{"formula": "amorphous SiO2 with a surface OH density of 4.1 nm⁻²", "case": "band of the O-H stretch of hydrogen-bonded OH bonded to Mo and Si (one mode per cell) at the reacting site before the step O-H* + O-MoOCl3* → (O)2MoOCl2* + HCl (earlier: MoOCl4 binds at O-H and loses Cl as HCl), slab model with a cell area of 1.5 nm²", "xc": "GGA-PBEsol", "remark": "not checked against measurements; one small patch, and a learned potential made the glass; rough, from few k-points", "infrared intensity (per cell, summed over both in-plane directions) [km/mol]": 1000}
{"formula": "otherwise H-terminated Si(110)", "case": "band of the bend of SiH bonded to three Si (the higher in wavenumber of 2 such; one mode per cell) at the reacting site after the step Si2H6(g) → SiH3* + SiH3* (at two bonded surface atoms (bare Si and bare Ge)), slab model with a cell area of 1.3 nm²", "xc": "GGA-PBEsol", "remark": "not checked against measurements; the product may have lower forms", "infrared intensity (per cell, field normal to the surface) [km/mol]": 0.0}
{"formula": "β-Si3N4(0001) with 6.0 NH2 and 6.0 NH per nm²", "case": "band of the rock of CH2 bonded to two C (mixed with the rock of CH3 bonded to C; one mode per cell) at the reacting site after the step N-H* + Ru(EtCp)(dmpd) → N-Ru(EtCp)* + Hdmpd (dmpd = 2,4-dimethylpentadienyl), 1.5 nm² cell", "xc": "GGA-PBEsol", "remark": "not checked against measurements; the product may have lower forms; rough, from few k-points", "infrared intensity (per cell, summed over both in-plane directions) [km/mol]": 9.0}
{"formula": "amorphous InGaZnO4 with a surface OH density of 6.9 nm⁻²", "case": "band of the skeletal bend at C bonded to three C and N (mixed with the skeletal bend at SiH2 bonded to N and O; the 3rd highest in wavenumber of 3 such; one mode per cell) at the reacting site before the step O-SiH2(NHtBu)* + H2O → O-SiH2(OH)* + tBuNH2 (earlier: SiH2(NHtBu)2 binds at O-H and loses NHtBu as tBuNH2), slab model with a cell area of 1.2 nm²", "xc": "GGA-PBEsol", "remark": "not checked against measurements; one small patch, and a learned potential made the glass", "infrared intensity (per cell, field normal to the surface) [km/mol]": 0.2}
{"formula": "Ir(111) with fcc-site O at one-quarter-monolayer coverage in a (2×2) arrangement", "case": "band of the skeletal bend at CH bonded to two C and Ir (the 2nd highest in wavenumber of 4 such; one mode per cell) at the reacting site after the step RuCp2 → Ru(C5H5)* + C5H5*, slab model with a cell area of 1.0 nm²", "xc": "GGA-PBEsol", "remark": "not checked against measurements; the product may have lower forms", "infrared intensity (per cell, field normal to the surface) [km/mol]": 0.0}
{"formula": "bare Ru(0001)", "case": "band of the antisymmetric W-C stretch of C bonded to O and W (one mode per cell) at the reacting site after the step W(CO)6 → W(CO)5* + CO*, 1.0 nm² cell", "xc": "rev-vdW-DF2", "remark": "not checked against measurements; the product may have lower forms", "infrared intensity (per cell, field normal to the surface) [km/mol]": 0.0}